selenium(IV) oxide in Pmc21 (+2% biaxial strain parallel to (010)) was studied in DSH, where its calculated smallest direct gap equals 6.617 eV and its median energy of the optical transitions equals 10.23 eV.
SiSb4Te7 in P-3m1 (+1.2% biaxial strain in the (0001) plane) was studied in hybrid DFT (HSE06), where its calculated smallest direct gap equals 0.463 eV.
Within vdW-DF3-opt1, AgLi2InF6 in R3 is found to have a calculated smallest direct gap of 1.962 eV.
Within DD-r2SCANH, LiAs3O8 in C2/m is found to have a calculated smallest direct gap of 4.433 eV.
Ba2AgSbO6 in I4/m (uniaxial strain ∥ [001]: +1.2%) was studied in AM05, where its calculated smallest direct gap equals 1.037 eV.
Ga4AlBAs6 in P3m1 was studied in GW (G₀W₀@HSE06), where its calculated smallest direct gap equals 0.924 eV.
Within hybrid DFT (HSE06), In5AlP6 in Pm ((010)-plane biaxial strain: +2.25%, cell clamped out of plane) is found to have a calculated smallest direct gap of 1.369 eV, a hole mass (harmonic mean over directions) of 0.207 m_e, an energy relative to the unstrained cell of 12.62 meV/atom and a mean in-plane stress, positive in tension of 3.533 GPa.
Within hybrid DFT (HSE06), Na3Ag3As2 in R-3m (+3.6% [1-100] uniaxial strain, lateral dimensions fixed) is found to have a calculated smallest direct gap of 1.124 eV, an energy relative to the unstrained cell of 4.727 meV/atom and a uniaxial stress, positive in tension of 1.591 GPa.
Within DFT (PBEsol), ordered Si1.5Ge0.5C3 in Cm (uniaxial strain ∥ [100]: +1.2%) (remark: doubtful: the gap is so narrow that the bands may be crossed or inverted) is found to have a calculated smallest direct gap of 0.676 eV.
In5Ga3P4As4 in Cm (+1.5% biaxial strain in the (010) plane) was studied in B3LYP, where its calculated smallest direct gap equals 1.039 eV.
C6H9N3S2 in P21 (-3% biaxial strain parallel to (001)) was studied in DD-r2SCANH, where its calculated smallest direct gap equals 3.866 eV.
Within r2SCANh, TlAg2AuS2 in C2/c is found to have a calculated smallest direct gap of 1.934 eV.